According to ωB97M-V/SMD//B3LYP-D4, the aqueous cleavage of the Si-Si bond of SiH2(OH)-SiH3 (a cluster model of silicon) by HF2⁻ with NH4⁺ (3 further explicit waters, etchant at 1 mol/L, its parts already together, associative path) (remark: this method missed its lab check) has a Gibbs energy change ΔG for forming the prereaction complex from the separated reactants at 25 °C of 25.0 kJ/mol, a relative free energy ΔG of the adduct IM1 at 25 °C (separated reactants taken as zero) of 15.9 kJ/mol, a free energy of the second transition state (formation of the Si–F bond) relative to the isolated reactants at 25 °C of 60.4 kJ/mol, a ΔG of the second intermediate vs. separated reactants (adduct, 25 °C) of 42.2 kJ/mol, a ΔG(TS3) vs. separated reactants, Si–Si bond breaking, T = 25 °C of 68.6 kJ/mol and an INT3 free energy at 25 °C referenced to infinitely separated reactants (after bond scission, with a new group on the reaction center) of 42.1 kJ/mol. According to r²SCAN, an O atom (bonded to 2 In and 2 Ga; 2.81 Å from the defect) at interstitial H (charge -1; as H on metal; nearest metals Ga at 1.5 Å, Ga at 1.7 Å, Ga at 2.9 Å, In at 3.0 Å and In at 3.3 Å) in indium gallium oxide (amorphous, 1 In per 1 Ga) (remark: not checked against measurements; a learned potential made the glass; usually not the lowest form at this charge; without the cell's charged background, about 0.2 eV higher per unit of positive charge; with the core hole its sign may differ) has an initial-state O 1s core-level binding energy shift relative to the O average in the defect-free film of 0.12 eV and a ΔEB(O 1s, initial state) with respect to the same site in the defect-free cell of -0.17 eV. At the HISS level, an O vacancy with added S near the interface of monoclinic HfO2(001) on amorphous SiO2 (0.2 Å into the monoclinic HfO2 from interface 1) (remark: one site in one model; the defect moves or rebonds away from this site; not checked against measurements) shows a binding energy (positive if bound) relative to a free S atom (Fermi level at mid-gap of monoclinic HfO2) of 1.20 eV. According to HSE, a boron–vacancy defect pair (B(Si)–V(Si)) in 3C-SiC (3C polytype, charge -1, spin 1, about Cs symmetry, nucleus: Si with 4 C at 1.85 to 1.90 Å, 3.72 Å from the atom with the most spin, mean of 4 alike) (remark: the ground state is unsure; may be spin-contaminated; the isotropic part lacks core polarization) has an A_iso(²⁹Si) of 14.9 MHz and a silicon-29 dipolar hyperfine coupling constant (A∥ − A_iso)/2 of 0.34 MHz. According to optB88-vdW//rev-vdW-DF2, the reaction Cu(dmap)2(g) + [AlCl3]2(g) + 3 H2(g) → CuAl2(s) + Hdmap(g) + CH3N(CH3)CH2C(CH3)O(g) + 6 HCl(g) (Hdmap: 1-dimethylamino-2-propanol, dmap: 1-dimethylamino-2-propoxide) (remark: this method missed its lab check, putting depositions too far uphill) has a ZPE-uncorrected reaction energy (electronic energies only) of 6.89 eV, a ΔG at 200 °C with each gas at 1 bar of 4.30 eV, a ΔG at 300 °C with each gas at 1 bar of 3.78 eV and a ΔG at 400 °C with each gas at 1 bar of 3.26 eV. At the HSE06//r²SCAN+rVV10 level, the removal of one surface atom as SiCl4(g) on initially bare Si(111), with adatoms and rest atoms (2×2), after adsorbing 3.9 Cl per nm² (1.53 nm² cell) (remark: not checked against measurements; an upper bound) shows an energy required for removal at the least strongly held site found, any ligands being taken from the surface of 4.54 eV. According to r²SCAN+rVV10, the band of the Si-H stretch of SiH2 bonded to two O (the lower in wavenumber of 2 such; one mode per cell) at the reacting site after the step O-H* + O-SiH2(NHtBu)* → (O)2SiH2* + tBuNH2 (earlier: SiH2(NHtBu)2 binds at O-H and loses NHtBu as tBuNH2) on OH-terminated amorphous InGaZnO4 (6.9 OH nm⁻²) (1.2 nm² cell) (remark: one small patch, and a learned potential made the glass; the product may have lower forms) has an average length of the bonds undergoing the stretching vibration of 1.499 angstrom and a Cartesian IFC between the bonded atoms in the bond direction of 14.5 eV/Å². At the LAK on r²SCAN geometries level, an O atom (bonded to 3 Ga at 1.89 to 1.97 Å) in gallium zinc oxide (amorphous, 2 Ga per 1 Zn) (defect-free, quenched sample 5) (remark: such values missed their lab check; a learned potential made the glass) shows a ¹⁷O QCC (C_Q) of 5.74 MHz.